Relaxed structures from a DFT study of Hg on Zn's site at the perfect basal screw dislocation in ZnO (P63mc)

They can include metastable forms and reference structures, such as a clean host or a free molecule. Learned potentials proposed many of the starting structures, and made any amorphous part.

The defect in the perfect supercell (HgO288Zn287), relaxed in r2SCAN:
576
Lattice="16.8108 -15.6338 0 16.8108 15.6338 0 0 0 12.941" pbc="T T T"
O 18.68 -13.389 0
Zn 14.943 -13.034 0
O 14.941 -11.056 0
O 20.571 -11.008 0
Zn 13.072 -10.431 0
Zn 18.679 -10.447 0
O 13.073 -8.454 0
O 18.679 -8.456 0
O 24.283 -8.454 0
Zn 9.341 -7.83 0
Zn 14.937 -7.816 0
Zn 20.545 -7.829 0
O 9.342 -5.852 0
O 14.941 -5.84 0
O 20.547 -5.848 0
O 26.151 -5.85 0
Zn 7.474 -5.226 0
Zn 13.073 -5.22 0
Zn 18.679 -5.223 0
Zn 24.284 -5.219 0
O 7.474 -3.249 0
O 13.076 -3.242 0
O 18.679 -3.244 0
O 24.281 -3.242 0.001
O 29.879 -3.246 0.001
Zn 3.77 -2.68 0.001
Zn 9.341 -2.619 0
Zn 14.944 -2.618 0
Zn 20.546 -2.617 0.001
Zn 26.149 -2.617 0.001
O 3.982 -0.728 0
O 9.354 -0.641 -0.001
O 14.946 -0.64 0
O 20.546 -0.639 0
O 26.145 -0.639 0
O 31.745 -0.64 0
Hg 1.879 0.007 -0.001
Zn 7.484 -0.018 0
Zn 13.079 -0.013 0
Zn 18.678 -0.012 0
Zn 24.278 -0.012 0
Zn 29.873 -0.012 0
O 7.473 1.964 -0.001
O 13.076 1.966 -0.001
O 18.678 1.966 0
O 24.281 1.967 0
O 29.887 1.967 0
Zn 9.342 2.592 -0.001
Zn 14.943 2.593 0
Zn 20.546 2.592 0
Zn 26.148 2.593 0
Zn 3.788 2.652 -0.001
O 9.339 4.571 0
O 14.943 4.571 0
O 20.546 4.571 0
O 26.151 4.571 0
Zn 7.473 5.203 -0.001
Zn 13.073 5.194 0
Zn 18.679 5.198 0
Zn 24.283 5.195 0
O 13.071 7.171 0
O 18.679 7.177 0
O 24.285 7.172 0
Zn 9.341 7.806 0
Zn 14.939 7.791 0
Zn 20.547 7.802 0
O 14.934 9.767 0.001
O 20.547 9.783 0
Zn 13.072 10.41 0
Zn 18.679 10.408 0
O 18.681 12.401 0
Zn 14.939 13.011 0.001
O 15.872 -13.664 1.622
O 12.14 -11.061 1.617
O 17.732 -11.009 1.637
Zn 15.861 -10.412 1.62
Zn 21.491 -10.412 1.629
O 10.274 -8.457 1.618
O 15.87 -8.438 1.618
O 21.485 -8.437 1.623
Zn 12.141 -7.827 1.618
Zn 17.746 -7.83 1.615
Zn 23.354 -7.821 1.618
O 6.546 -5.86 1.619
O 12.142 -5.85 1.618
O 17.745 -5.849 1.618
O 23.351 -5.844 1.618
Zn 10.274 -5.224 1.618
Zn 15.878 -5.222 1.619
Zn 21.481 -5.221 1.616
Zn 27.084 -5.223 1.618
O 4.685 -3.272 1.638
O 10.276 -3.246 1.618
O 15.878 -3.243 1.618
O 21.48 -3.243 1.618
O 27.081 -3.245 1.619
Zn 6.546 -2.621 1.622
Zn 12.142 -2.617 1.618
Zn 17.745 -2.617 1.617
Zn 23.348 -2.617 1.618
Zn 28.949 -2.619 1.62
O 6.591 -0.645 1.637
O 12.148 -0.639 1.618
O 17.745 -0.639 1.617
O 23.345 -0.638 1.617
O 28.942 -0.64 1.617
Zn 10.28 -0.013 1.618
Zn 15.878 -0.013 1.617
Zn 21.478 -0.012 1.617
Zn 27.076 -0.012 1.617
Zn 32.627 -0.008 1.646
O 4.678 1.97 1.618
O 10.274 1.966 1.617
O 15.877 1.966 1.617
O 21.479 1.966 1.617
O 27.082 1.967 1.617
Zn 6.551 2.598 1.621
Zn 12.142 2.591 1.617
Zn 17.745 2.592 1.617
Zn 23.347 2.592 1.617
Zn 28.949 2.595 1.616
O 6.543 4.575 1.62
O 12.14 4.569 1.618
O 17.745 4.57 1.617
O 23.349 4.571 1.618
Zn 10.274 5.199 1.617
Zn 15.877 5.196 1.618
Zn 21.481 5.196 1.617
Zn 27.083 5.199 1.618
O 10.272 7.177 1.618
O 15.877 7.174 1.619
O 21.482 7.175 1.617
Zn 12.14 7.803 1.618
Zn 17.744 7.802 1.618
Zn 23.352 7.797 1.618
O 12.139 9.781 1.618
O 17.744 9.783 1.617
Zn 15.866 10.388 1.619
Zn 21.488 10.388 1.627
O 15.853 12.362 1.619
Zn 17.728 12.956 1.644
Zn 17.718 -12.982 1.659
Zn 4.731 -0.007 1.654
O 0.813 -0.726 1.816
O 18.678 -13.663 3.238
Zn 14.933 -13.037 3.242
O 14.938 -11.059 3.237
O 20.548 -11.055 3.236
Zn 13.07 -10.432 3.237
Zn 18.684 -10.412 3.247
O 13.074 -8.455 3.236
O 24.284 -8.454 3.236
O 18.682 -8.437 3.24
Zn 9.34 -7.83 3.236
Zn 14.94 -7.821 3.239
Zn 20.549 -7.815 3.239
O 9.343 -5.853 3.236
O 26.15 -5.85 3.236
O 14.942 -5.845 3.237
O 20.548 -5.84 3.237
Zn 7.475 -5.227 3.237
Zn 13.074 -5.221 3.236
Zn 18.677 -5.221 3.234
Zn 24.283 -5.22 3.237
O 29.877 -3.25 3.238
O 7.48 -3.25 3.241
O 13.076 -3.244 3.235
O 18.678 -3.243 3.235
O 24.281 -3.243 3.236
Zn 3.738 -2.622 3.236
Zn 9.346 -2.62 3.237
Zn 14.944 -2.617 3.235
Zn 20.546 -2.618 3.235
Zn 26.149 -2.617 3.236
O 3.74 -0.639 3.236
O 9.362 -0.642 3.242
O 14.946 -0.639 3.235
O 20.545 -0.639 3.234
O 26.144 -0.639 3.235
Zn 13.079 -0.013 3.235
Zn 18.679 -0.012 3.234
Zn 24.278 -0.012 3.235
Zn 29.854 -0.009 3.246
O 7.478 1.97 3.24
O 13.076 1.966 3.235
O 18.678 1.966 3.234
O 24.281 1.966 3.235
O 29.877 1.969 3.237
Zn 3.736 2.6 3.232
Zn 9.346 2.596 3.236
Zn 14.944 2.592 3.234
Zn 20.546 2.593 3.234
Zn 26.148 2.594 3.234
O 9.342 4.573 3.236
O 14.942 4.57 3.235
O 20.546 4.571 3.235
O 26.15 4.572 3.235
Zn 7.476 5.202 3.238
Zn 13.074 5.196 3.235
Zn 18.678 5.196 3.235
Zn 24.282 5.197 3.236
O 13.073 7.174 3.235
O 18.677 7.174 3.235
O 24.284 7.174 3.238
Zn 9.341 7.806 3.236
Zn 14.941 7.796 3.238
Zn 20.548 7.791 3.238
O 14.938 9.773 3.241
O 20.551 9.767 3.242
Zn 13.072 10.407 3.237
Zn 18.683 10.388 3.244
Zn 14.935 13.013 3.238
O 31.708 -0.645 3.264
Zn 1.873 -0.007 3.289
Zn 7.501 -0.009 3.253
O 18.691 12.362 3.253
O 4.67 1.967 4.85
O 15.877 -13.67 4.852
Zn 17.741 -13.035 4.858
O 12.139 -11.061 4.854
O 17.744 -11.058 4.855
Zn 15.876 -10.432 4.853
Zn 21.483 -10.43 4.854
O 10.273 -8.456 4.854
O 15.877 -8.454 4.853
O 21.482 -8.452 4.854
Zn 12.14 -7.828 4.854
Zn 17.742 -7.82 4.856
Zn 23.349 -7.826 4.853
O 6.539 -5.853 4.854
O 12.143 -5.851 4.854
O 17.744 -5.843 4.854
O 23.348 -5.848 4.853
Zn 10.275 -5.224 4.854
Zn 15.876 -5.219 4.854
Zn 21.482 -5.218 4.854
Zn 27.083 -5.224 4.854
O 4.675 -3.245 4.856
O 10.279 -3.247 4.855
O 15.878 -3.241 4.853
O 21.48 -3.241 4.854
O 27.079 -3.247 4.854
Zn 6.542 -2.62 4.853
Zn 12.145 -2.618 4.854
Zn 17.746 -2.616 4.853
Zn 23.347 -2.616 4.853
Zn 28.947 -2.62 4.856
O 0.924 -0.647 4.886
O 6.545 -0.64 4.855
O 12.151 -0.64 4.855
O 17.747 -0.638 4.852
O 23.344 -0.638 4.852
O 28.931 -0.642 4.862
Zn 4.679 -0.012 4.856
Zn 10.287 -0.011 4.858
Zn 15.88 -0.012 4.851
Zn 21.477 -0.012 4.852
Zn 27.069 -0.011 4.856
Zn 32.681 -0.019 4.856
O 10.277 1.967 4.854
O 15.878 1.966 4.852
O 21.479 1.966 4.852
O 27.079 1.967 4.854
Zn 6.538 2.597 4.853
Zn 12.144 2.594 4.853
Zn 17.745 2.591 4.852
Zn 23.346 2.592 4.852
Zn 28.945 2.595 4.856
O 6.538 4.574 4.853
O 12.142 4.571 4.853
O 17.745 4.569 4.853
O 23.349 4.57 4.853
Zn 10.275 5.2 4.854
Zn 15.876 5.194 4.853
Zn 21.481 5.194 4.854
Zn 27.082 5.2 4.854
O 10.273 7.177 4.853
O 15.876 7.171 4.855
O 21.483 7.171 4.856
Zn 12.141 7.803 4.853
Zn 17.743 7.795 4.855
Zn 23.349 7.803 4.854
O 12.139 9.78 4.854
O 17.741 9.772 4.857
Zn 15.876 10.407 4.854
Zn 21.482 10.41 4.855
O 15.876 12.384 4.853
Zn 17.745 13.011 4.856
O 18.683 -13.661 6.47
Zn 14.941 -13.043 6.47
O 14.943 -11.064 6.47
O 20.548 -11.058 6.47
Zn 13.076 -10.434 6.47
Zn 18.68 -10.43 6.47
O 13.075 -8.456 6.471
O 18.679 -8.452 6.47
O 24.282 -8.455 6.47
Zn 9.339 -7.829 6.471
Zn 14.942 -7.827 6.47
Zn 20.546 -7.824 6.47
O 9.34 -5.852 6.471
O 26.148 -5.851 6.471
O 14.944 -5.849 6.471
O 20.547 -5.847 6.471
Zn 7.473 -5.224 6.471
Zn 13.076 -5.223 6.471
Zn 18.68 -5.218 6.471
Zn 24.282 -5.222 6.471
O 7.476 -3.246 6.471
O 13.079 -3.245 6.471
O 18.679 -3.24 6.471
O 24.278 -3.245 6.471
O 29.884 -3.248 6.471
Zn 3.736 -2.62 6.471
Zn 9.343 -2.619 6.471
Zn 14.945 -2.616 6.471
Zn 20.546 -2.614 6.471
Zn 26.146 -2.619 6.471
O 3.743 -0.639 6.471
O 9.345 -0.639 6.47
O 14.95 -0.638 6.47
O 20.546 -0.636 6.471
O 26.136 -0.641 6.471
O 31.741 -0.642 6.471
Zn 1.877 -0.006 6.471
Zn 7.479 -0.011 6.47
Zn 13.084 -0.011 6.47
Zn 18.678 -0.012 6.471
Zn 24.272 -0.011 6.471
Zn 29.877 -0.014 6.471
O 7.472 1.967 6.47
O 13.078 1.966 6.47
O 18.678 1.966 6.47
O 24.278 1.967 6.47
O 29.883 1.966 6.47
Zn 3.74 2.597 6.47
Zn 9.34 2.595 6.47
Zn 14.945 2.591 6.47
Zn 20.546 2.59 6.47
Zn 26.145 2.595 6.47
O 9.34 4.573 6.47
O 14.943 4.569 6.47
O 20.547 4.567 6.471
O 26.148 4.573 6.471
Zn 7.473 5.202 6.47
Zn 13.076 5.198 6.47
Zn 18.679 5.194 6.471
Zn 24.281 5.199 6.471
O 13.075 7.176 6.471
O 18.681 7.171 6.471
O 24.283 7.176 6.471
Zn 9.339 7.805 6.471
Zn 14.942 7.802 6.471
Zn 20.548 7.802 6.471
O 14.941 9.78 6.471
O 20.548 9.779 6.471
Zn 13.074 10.408 6.471
Zn 18.679 10.404 6.471
O 18.683 12.38 6.471
Zn 14.942 13.014 6.471
O 15.877 -13.669 8.089
Zn 17.741 -13.035 8.082
O 12.139 -11.061 8.086
O 17.744 -11.058 8.085
Zn 15.876 -10.432 8.088
Zn 21.483 -10.43 8.086
O 10.273 -8.456 8.088
O 15.876 -8.454 8.088
O 21.482 -8.452 8.087
Zn 12.14 -7.828 8.087
Zn 17.742 -7.82 8.085
Zn 23.349 -7.826 8.088
O 6.539 -5.853 8.088
O 12.143 -5.851 8.088
O 17.744 -5.843 8.087
O 23.348 -5.848 8.088
Zn 10.275 -5.224 8.087
Zn 15.876 -5.219 8.087
Zn 21.482 -5.218 8.087
Zn 27.083 -5.224 8.088
O 4.675 -3.245 8.086
O 10.279 -3.247 8.086
O 15.878 -3.241 8.088
O 21.48 -3.241 8.088
O 27.079 -3.247 8.088
Zn 6.542 -2.62 8.088
Zn 12.145 -2.618 8.087
Zn 17.746 -2.616 8.089
Zn 23.347 -2.616 8.089
Zn 28.947 -2.62 8.086
O 0.924 -0.647 8.056
O 6.544 -0.64 8.085
O 12.151 -0.64 8.086
O 17.747 -0.638 8.089
O 23.344 -0.638 8.09
O 28.931 -0.642 8.08
Zn 4.679 -0.012 8.085
Zn 10.287 -0.011 8.082
Zn 15.88 -0.012 8.089
Zn 21.477 -0.012 8.09
Zn 27.069 -0.011 8.085
Zn 32.681 -0.019 8.085
O 4.67 1.967 8.09
O 10.277 1.967 8.085
O 15.878 1.966 8.088
O 21.479 1.966 8.089
O 27.079 1.967 8.087
Zn 6.538 2.596 8.087
Zn 12.145 2.594 8.087
Zn 17.745 2.591 8.088
Zn 23.346 2.592 8.089
Zn 28.946 2.595 8.085
O 6.538 4.574 8.087
O 12.142 4.571 8.087
O 17.745 4.569 8.088
O 23.349 4.57 8.088
Zn 10.275 5.2 8.087
Zn 15.876 5.194 8.088
Zn 21.481 5.194 8.087
Zn 27.082 5.2 8.088
O 10.273 7.177 8.088
O 15.876 7.171 8.087
O 21.483 7.171 8.086
Zn 12.141 7.803 8.088
Zn 17.743 7.795 8.086
Zn 23.349 7.803 8.088
O 12.139 9.78 8.087
O 17.741 9.772 8.084
Zn 15.876 10.407 8.088
Zn 21.482 10.41 8.087
O 15.876 12.384 8.089
Zn 17.745 13.011 8.086
O 18.678 -13.663 9.703
Zn 14.933 -13.037 9.699
O 14.938 -11.059 9.703
O 20.548 -11.055 9.705
Zn 13.07 -10.432 9.704
Zn 18.684 -10.411 9.693
O 13.074 -8.455 9.705
O 24.284 -8.454 9.705
O 18.682 -8.437 9.7
Zn 9.34 -7.83 9.705
Zn 14.94 -7.821 9.701
Zn 20.549 -7.815 9.702
O 9.343 -5.853 9.705
O 26.15 -5.85 9.706
O 14.942 -5.845 9.704
O 20.548 -5.839 9.704
Zn 7.475 -5.227 9.705
Zn 13.074 -5.221 9.706
Zn 18.677 -5.221 9.707
Zn 24.283 -5.22 9.705
O 29.877 -3.25 9.704
O 7.48 -3.25 9.701
O 13.076 -3.244 9.706
O 18.678 -3.243 9.706
O 24.281 -3.243 9.706
Zn 3.738 -2.623 9.705
Zn 9.346 -2.62 9.704
Zn 14.944 -2.617 9.707
Zn 20.546 -2.618 9.707
Zn 26.149 -2.617 9.706
O 3.74 -0.639 9.705
O 9.362 -0.642 9.698
O 14.946 -0.639 9.706
O 20.545 -0.639 9.707
O 26.144 -0.639 9.707
O 31.708 -0.645 9.678
Zn 1.873 -0.007 9.653
Zn 7.501 -0.009 9.687
Zn 13.079 -0.012 9.705
Zn 18.679 -0.012 9.707
Zn 24.278 -0.012 9.707
Zn 29.853 -0.009 9.695
O 7.478 1.969 9.7
O 13.076 1.966 9.705
O 18.678 1.966 9.706
O 24.281 1.966 9.706
O 29.877 1.969 9.704
Zn 3.736 2.6 9.708
Zn 9.346 2.596 9.703
Zn 14.944 2.592 9.706
Zn 20.546 2.593 9.706
Zn 26.148 2.594 9.706
O 9.342 4.573 9.704
O 14.942 4.57 9.706
O 20.546 4.571 9.706
O 26.15 4.572 9.706
Zn 7.476 5.202 9.703
Zn 13.074 5.196 9.706
Zn 18.678 5.196 9.706
Zn 24.282 5.197 9.705
O 13.072 7.174 9.706
O 18.677 7.174 9.707
O 24.284 7.174 9.704
Zn 9.341 7.806 9.705
Zn 14.941 7.796 9.703
Zn 20.548 7.791 9.703
O 14.938 9.773 9.7
O 20.551 9.767 9.7
Zn 13.072 10.407 9.705
Zn 18.683 10.388 9.697
O 18.691 12.362 9.689
Zn 14.935 13.012 9.704
O 0.812 -0.727 11.125
O 15.872 -13.664 11.319
Zn 17.718 -12.982 11.282
O 12.14 -11.061 11.323
O 17.732 -11.009 11.303
Zn 15.861 -10.412 11.321
Zn 21.491 -10.412 11.311
O 10.273 -8.457 11.323
O 15.87 -8.438 11.322
O 21.485 -8.437 11.318
Zn 12.14 -7.827 11.322
Zn 17.746 -7.83 11.325
Zn 23.354 -7.821 11.323
O 6.546 -5.86 11.323
O 12.142 -5.85 11.323
O 17.745 -5.849 11.323
O 23.351 -5.844 11.324
Zn 10.274 -5.224 11.323
Zn 15.878 -5.222 11.322
Zn 21.481 -5.221 11.325
Zn 27.084 -5.223 11.323
O 4.685 -3.272 11.304
O 10.276 -3.246 11.323
O 15.878 -3.243 11.323
O 21.48 -3.243 11.324
O 27.081 -3.245 11.324
Zn 6.546 -2.621 11.32
Zn 12.142 -2.617 11.323
Zn 17.745 -2.617 11.324
Zn 23.348 -2.617 11.324
Zn 28.949 -2.619 11.322
O 6.59 -0.645 11.303
O 12.148 -0.639 11.323
O 17.745 -0.639 11.324
O 23.345 -0.638 11.324
O 28.942 -0.64 11.324
Zn 4.731 -0.007 11.287
Zn 10.28 -0.013 11.322
Zn 15.878 -0.013 11.324
Zn 21.478 -0.012 11.324
Zn 27.076 -0.012 11.324
Zn 32.626 -0.008 11.295
O 4.678 1.97 11.322
O 10.274 1.966 11.322
O 15.877 1.966 11.323
O 21.48 1.966 11.323
O 27.082 1.967 11.324
Zn 6.551 2.598 11.319
Zn 12.142 2.591 11.323
Zn 17.745 2.592 11.324
Zn 23.347 2.592 11.323
Zn 28.949 2.595 11.325
O 6.543 4.575 11.32
O 12.14 4.569 11.323
O 17.745 4.57 11.324
O 23.349 4.571 11.323
Zn 10.274 5.199 11.324
Zn 15.877 5.196 11.323
Zn 21.481 5.196 11.324
Zn 27.083 5.199 11.323
O 10.272 7.177 11.323
O 15.877 7.174 11.322
O 21.482 7.175 11.325
Zn 12.14 7.803 11.323
Zn 17.744 7.802 11.324
Zn 23.352 7.797 11.323
O 12.139 9.781 11.323
O 17.744 9.783 11.324
Zn 15.866 10.388 11.323
Zn 21.488 10.388 11.315
O 15.852 12.362 11.323
Zn 17.728 12.955 11.298
